Simulation summary

CGe6Si3 (R3m, no. 160); PET-OMAD-S (machine-learned potential); wavenumber of the lowest-lying optical phonon at the Brillouin zone centre (negative if imaginary): 46.28 cm^-1